Calculated properties

- Mn6InGaC2 in Fm-3m: HISS electronic density of states near the Fermi level (within about 0.4 eV) 0.125 states/eV per atom, spin polarization P close to the Fermi level 63.49 %, largest single-site spin moment (m_max) 3.990 μB, alloy formation enthalpy from the Pm-3m parent compounds Mn3InC and Mn3GaC 1.271 meV/atom
- YNi4Sn in Cmmm: DFT (r2SCAN) electronic density of states near the Fermi level (within about 0.4 eV) 0.766 states/eV per atom
- Pt5Si in P-1: N12 electronic density of states near the Fermi level (within about 0.4 eV) 0.843 states/eV per atom
- Pt3Se8 in R-3: r2SCAN-L electronic density of states near the Fermi level (within about 0.4 eV) 0.530 states/eV per atom
- SrMg5Pd2 in Immm: hybrid DFT (HSE06) electronic density of states near the Fermi level (within about 0.4 eV) 0.412 states/eV per atom
- Al4AsS3 in I4/mmm: r2SCAN+rVV10 electronic density of states near the Fermi level (within about 0.4 eV) 0.301 states/eV per atom
- Pb2SiGe5 in Cm: hybrid DFT (HSE06) electronic density of states near the Fermi level (within about 0.4 eV) 0.081 states/eV per atom, alloy formation enthalpy from the C2/m parent compounds PbSi3 and PbGe3 7.350 meV/atom
- MgZn3Zr4Rh4 in I4mm, uniaxial [001] strain of -2.4%: hybrid DFT (HSE06) electronic density of states near the Fermi level (within about 0.4 eV) 0.443 states/eV per atom, E_strained − E_unstrained 3.922 meV/atom, stress along the uniaxial loading direction (positive for tension) -3.370 GPa
- YNb2Ru3 in P4/mmm: DFT (PBEsol) electronic density of states near the Fermi level (within about 0.4 eV) 0.869 states/eV per atom
- La2Pt2Cd in C2/m: DFT (r2SCAN) electronic density of states near the Fermi level (within about 0.4 eV) 0.645 states/eV per atom, highest Γ-point phonon frequency of the simulation cell 149.7 cm^-1
- Nb5Co in P4/mmm: DFT (PBEsol) electronic density of states near the Fermi level (within about 0.4 eV) 1.101 states/eV per atom, highest Γ-point phonon frequency of the simulation cell 239.7 cm^-1
- Y2Zr2Ir4AlGa in C222: WC electronic density of states near the Fermi level (within about 0.4 eV) 0.700 states/eV per atom
- ZrTa3Si4Te4 in I4mm: DFT (PBEsol) electronic density of states near the Fermi level (within about 0.4 eV) 0.391 states/eV per atom
- SiGe7 in R3: DFT (PBEsol) electronic density of states near the Fermi level (within about 0.4 eV) 0.238 states/eV per atom, highest Γ-point phonon frequency of the simulation cell 340.6 cm^-1, alloy formation energy referenced to the Ia-3 phases of silicon and germanium 8.009 meV/atom
- CsSbN in C2/m: DFT (PBEsol) electronic density of states near the Fermi level (within about 0.4 eV) 0.597 states/eV per atom, highest Γ-point phonon frequency of the simulation cell 1992 cm^-1
- Ba3CaAg4Sn4 in C2: DFT (PBEsol) electronic density of states near the Fermi level (within about 0.4 eV) 0.373 states/eV per atom, arithmetic mean of the Voigt and Reuss shear moduli 23.77 GPa, isotropic Young's modulus in the Voigt–Reuss–Hill (VRH) scheme 60.81 GPa, highest Γ-point phonon frequency of the simulation cell 156.4 cm^-1, alloy formation enthalpy from the Imm2 parent compounds BaAgSn and CaAgSn 11.22 meV/atom, νH 0.279
- Ga7NSb6 in R3m: TASK electronic density of states near the Fermi level (within about 0.4 eV) 0.085 states/eV per atom
- Pt5Ni in Amm2: optPBE-vdW electronic density of states near the Fermi level (within about 0.4 eV) 1.749 states/eV per atom, spin polarization P close to the Fermi level -21.90 %, largest single-site spin moment (m_max) 0.804 μB
- B2 cobalt monoaluminide: DFT-LDA electronic density of states near the Fermi level (within about 0.4 eV) 0.473 states/eV per atom
- LaLuIr4B4N2 in Cmmm: r2SCAN-L electronic density of states near the Fermi level (within about 0.4 eV) 0.182 states/eV per atom
- Ba2CaScSb2 in P-4m2: DFT-LDA (remark: doubtful: the average over energy may be far from the value at the Fermi level itself, and can even change the other way) electronic density of states near the Fermi level (within about 0.4 eV) 1.334 states/eV per atom
- Ta3Mo in P4/mmm: r2SCAN+D3(BJ)-ATM+SOC electronic density of states near the Fermi level (within about 0.4 eV) 1.073 states/eV per atom
- Y6SnSiC2 in Fm-3m: vdW-DF3-opt1 electronic density of states near the Fermi level (within about 0.4 eV) 0.409 states/eV per atom
- AgCuIn4 in P4/mmm: DFT (r2SCAN) electronic density of states near the Fermi level (within about 0.4 eV) 0.336 states/eV per atom
- ScTiAg4 in P4/mmm: DFT (PBEsol) electronic density of states near the Fermi level (within about 0.4 eV) 0.504 states/eV per atom, spin polarization P close to the Fermi level 12.37 %, largest single-site spin moment (m_max) 0.424 μB
- CoNiCu4 in P2/m: OFR2 electronic density of states near the Fermi level (within about 0.4 eV) 0.649 states/eV per atom, spin polarization P close to the Fermi level -42.87 %, largest single-site spin moment (m_max) 1.735 μB
- NbW4Mo in Amm2: vdW-DF3-opt2 electronic density of states near the Fermi level (within about 0.4 eV) 0.467 states/eV per atom
- Ba2SrLa3Ca6 in I4mm, biaxially strained by +3% in the (110) plane: HISS electronic density of states near the Fermi level (within about 0.4 eV) 1.175 states/eV per atom, E_strained − E_unstrained 5.663 meV/atom, direction-averaged in-plane stress σip (positive for tension) 0.675 GPa
- Zr4TeSe3 in I4mm: HSE06+D3(BJ) electronic density of states near the Fermi level (within about 0.4 eV) 0.416 states/eV per atom, highest Γ-point phonon frequency of the simulation cell 259.0 cm^-1, alloy formation enthalpy from the P4/nmm parent compounds ZrTe and ZrSe 27.60 meV/atom
- In5GaP4Bi2 in P3m1: hybrid DFT (HSE06) electronic density of states near the Fermi level (within about 0.4 eV) 0.091 states/eV per atom
- Ta2Mo3W in Cmmm: DFT (PBEsol) electronic density of states near the Fermi level (within about 0.4 eV) 0.520 states/eV per atom, arithmetic mean of the Voigt and Reuss shear moduli 117.1 GPa, isotropic Young's modulus in the Voigt–Reuss–Hill (VRH) scheme 306.3 GPa, highest Γ-point phonon frequency of the simulation cell 250.2 cm^-1, alloy formation enthalpy from the Cmmm parent compounds Ta5W and Mo5W -144.9 meV/atom, νH 0.308
- SrAg2AlGe in C2: DFT (PBEsol) electronic density of states near the Fermi level (within about 0.4 eV) 0.384 states/eV per atom, highest Γ-point phonon frequency of the simulation cell 263.4 cm^-1